First-principles data

With r²SCAN, we obtain for tetragonal CuHg4 (No. 139) an average DOS within approximately ±0.2 eV of the Fermi level of 0.331 states/eV per atom.
With r²SCAN, we obtain for orthorhombic ordered Zr0.5Ti0.5Si (No. 31) an average DOS within approximately ±0.2 eV of the Fermi level of 0.271 states/eV per atom.
Calculations on orthorhombic HfNb2TaN4 (No. 25) with TM yield an average DOS within approximately ±0.2 eV of the Fermi level of 0.397 states/eV per atom.
With r²SCAN, we obtain for trigonal FeNb2 (No. 164) (remark: doubtful: a missing or small moment may come from starting with too little spin, or none) an average DOS within approximately ±0.2 eV of the Fermi level of 0.516 states/eV per atom.
Calculations on tetragonal AuNbTa (No. 129) with SG4 yield an average DOS within approximately ±0.2 eV of the Fermi level of 0.704 states/eV per atom.
Calculations on rhombohedral ordered In0.5Ga0.5P0.75Sb0.25 (No. 160) with r²SCAN yield an average DOS within approximately ±0.2 eV of the Fermi level of 0.021 states/eV per atom.
Calculations on YAgCuIn (F-43m) (on the lattice of ScAgCuIn) with r²SCAN yield an average DOS within approximately ±0.2 eV of the Fermi level of 0.296 states/eV per atom, an average band velocity magnitude at EF of 7.658 10⁵ m/s, a Drude plasma energy ħω_p averaged over directions of 5.080 eV and a bulk resistivity × MFP, directional mean of 14.88 10⁻¹⁶ Ω m².
Calculations on hexagonal TiHfSi (No. 189) with mBEEF yield an average DOS within approximately ±0.2 eV of the Fermi level of 0.521 states/eV per atom.
With r²SCAN, we obtain for rhombohedral OsYH6 (No. 166) an average DOS within approximately ±0.2 eV of the Fermi level of 0.069 states/eV per atom and a spin polarisation of the electronic states near the Fermi level of -61.69 %.
Calculations on tetragonal NiMoGe2 (No. 99) (on the lattice of MoNiCu2) with PBEsol (remark: doubtful: the average over energy may be far from the value at the Fermi level itself, and can even change the other way) yield an average DOS within approximately ±0.2 eV of the Fermi level of 0.541 states/eV per atom.
Calculations on hexagonal AlAuZr (No. 187) with GAM yield an average DOS within approximately ±0.2 eV of the Fermi level of 0.632 states/eV per atom, an average band velocity magnitude at EF of 3.985 10⁵ m/s, a Drude plasma energy ħω_p averaged over directions of 4.110 eV, an in-plane Drude plasma frequency of 3.277 eV, an unscreened plasma frequency along c of 5.403 eV and a bulk resistivity × MFP, directional mean of 14.09 10⁻¹⁶ Ω m².
Calculations on cubic GaNiP (No. 216) with r2SCAN+rVV10 yield an average DOS within approximately ±0.2 eV of the Fermi level of 0.273 states/eV per atom, an average band velocity magnitude at EF of 6.157 10⁵ m/s, a Drude plasma energy ħω_p averaged over directions of 4.584 eV and a bulk resistivity × MFP, directional mean of 15.36 10⁻¹⁶ Ω m².